crystal  symmetry  system  theory  remark  result  measured
MnPt5  C2/m  -  BLYP  not the ground state; doubtful: it includes the strain energy of another functional's geometry  energy of formation -0.15 eV per atom  -
kesterite CZTS  -  Co on the Sn site (Co_Sn), 1 in 5  PBEsol  -  net spin moment of the cell 1 μB; largest spin moment on one atom 1.122 μB  -
baddeleyite-type TiO2  P21/c  Rh substituting for Ti, 1 in 8  HSE06  doubtful  calculated widest gap near the Fermi level 1.619 eV  undoped TiO2 (phase not stated): band gap = 3.05 eV (above 800 K)
BiSbS3  C2/m  sheet, 2 layers  vdW-DF2  -  ionization potential 6.43 eV  -
CuMn5S8  F-43m  -  PBEsol  -  density of states within about 0.4 eV of the Fermi level 0.669 states/eV per atom; spin polarisation near the Fermi level -31.68 %; largest spin moment on one atom 3.310 μB  -
Ni4Cu  I4/m  (110) surface, 7.8 Å film  vdW-DF-cx  -  work function 4.16 eV  -
beta-beryllium oxide  -  Pt on the Be site (Pt_Be), 6.25% Pt  HSE06  -  calculated gap between filled and empty levels 2.198 eV; net spin moment of the cell 2 μB; largest spin moment on one atom 1.124 μB  -
ordered Hf0.5Zr1.5Al  P-3m1  -  r2SCAN  -  density 6.881 g/cm³; mean distance to the nearest neighbour 2.865 Å; lattice constant a 4.879 Å; lattice constant c 5.924 Å; mean distance from Zr to its 11 nearest neighbours 3.077 Å; mean distance from Hf to its 11 nearest neighbours 3.139 Å  -
Ga4GeSb2Te  I-42m  In on the Ga site (In_Ga), 1 in 16  r2SCAN  -  substitution energy 0.11 eV  -
Ag2AsCsPRb3  Pm  -  PBEsol  -  mean electron mass 0.36 electron masses  -
cesium hexafluoroplatinate(IV)  P-3m1  -  PBE0  -  calculated widest gap near the Fermi level 5.628 eV; calculated gap between filled and empty levels 5.628 eV  -
NiV2O6  Amm2  -  SevenNet-0 (machine-learned potential)  -  bulk modulus 57 GPa  -
tetragonal barium peroxide  I4/mmm  (100) face, 20.8 Å film  TASK  -  ionization potential 3.11 eV  -
Sr3Al2Sn2  Immm  -  r2SCAN  -  density of states within about 0.2 eV of the Fermi level 0.273 states/eV per atom  -
InGaAl2O6  C2/c  (001) surface, 10.4 Å film  r2SCAN  -  electron affinity 4.95 eV  -
Hf3Ti3CoSb2  P-62m  -  MACE-MPA-0 (machine-learned potential)  -  bulk modulus 129 GPa  -